DFT results

Within DFT (PBEsol), Si₆Ge₅C (P31m, #157) (remark: doubtful: the gap is so narrow that the bands may be crossed or inverted) is found to have a calculated energy band gap of 0.09 eV.
NbMo2SiC4 (P3m1) was studied in DFT (r2SCAN), where its calculated energy band gap equals 0.00 eV.
Ga₂Na₂OSe₃ (C2, #5) (-1% uniaxial strain along [010]) was studied in HISS+SOC, where its calculated energy band gap equals 3.22 eV.
Within DFT (r2SCAN), Zn₄Cu₆VTa (I4/mmm, #139) (at 20 GPa) is found to have a calculated energy band gap of 0.00 eV.
BaO₂ (C2/m, #12) was studied in DD-PBE0, where its calculated energy band gap equals 4.89 eV.
BiSeO (I4/mmm, #139) (at 4 GPa) was studied in DFT (PBEsol), where its calculated energy band gap equals 0.20 eV.
AgBaCl₆ (R3̄m, #166) was studied in DFT (r2SCAN), where its calculated energy band gap equals 0.00 eV.
Within r²SCAN+SOC, Bi₂SnPd (Cmmm, #65) is found to have a calculated energy band gap of 0.00 eV.
BaCa2Al (P4/mmm) (on the lattice of BaCa2Mg) was studied in HISS+SOC, where its calculated energy band gap equals 0.00 eV.
Within DFT (PBEsol), Al₄NiPt₂Rh (Cmmm, #65) is found to have a calculated energy band gap of 0.00 eV.
BiTlAg₂Cl₆ (R3, #146) (+3% biaxial strain in the (0001) plane, other dimensions held) was studied in hybrid DFT (HSE06), where its calculated energy band gap equals 4.16 eV.
Within DFT (LDA), Y₂S₃ (P3̄m1, #164) is found to have a calculated energy band gap of 1.86 eV. When Y2S3 (monoclinic, P21/m) is measured, the band gap is 2.58 eV.
Within PBEsol+U, Cd6Hg2Se5Te3 (P3m1) is found to have a calculated energy band gap of 0.00 eV.
Within DFT (LDA), Al₈NiZr₂ (P4/mmm, #123) is found to have a calculated energy band gap of 0.00 eV.
MnMoCr₂ (R3̄m, #166) was studied in DFT (PBEsol) (remark: doubtful), where its calculated energy band gap equals 0.00 eV.
Within SCAN, SnHfS₂Te₂ (P3m1, #156) (+1% uniaxial strain along [11-20]) is found to have a calculated energy band gap of 0.00 eV.
La₃Y₂LuSb₃Bi₃ (Cm, #8) was studied in AM05, where its calculated energy band gap equals 0.00 eV.
Within DFT (PBEsol), AlGa₃InSb₅ (R3m, #160) (-2% biaxial strain in the (0001) plane) is found to have a calculated energy band gap of 0.00 eV.
CaZnPH (R-3m) was studied in hybrid DFT (HSE06), where its calculated energy band gap equals 1.44 eV.
YMg₃ (I4/mmm, #139) was studied in optPBE-vdW, where its calculated energy band gap equals 0.00 eV.
Within hybrid DFT (HSE06), In₄PBi₂Sb (P4̄m2, #115) is found to have a calculated energy band gap of 0.00 eV.
AgAu₄Ni (P4/mmm, #123) (+4.5% shear strain between [100] and [001]) was studied in DFT (r2SCAN), where its calculated energy band gap equals 0.00 eV.
ordered ZnS₀.₅Te₀.₅ (P3m1, #156) (+1% uniaxial strain along [11-20]) was studied in revTPSS, where its calculated energy band gap equals 0.50 eV. In the lab, unstrained ZnS0.5Te0.5 (alloy) shows a band gap of 2.36 eV.
Sn2GeSi (R3m) (+3% biaxial strain in the (0001) plane, other dimensions held) was studied in DFT (PBEsol), where its calculated energy band gap equals 0.00 eV.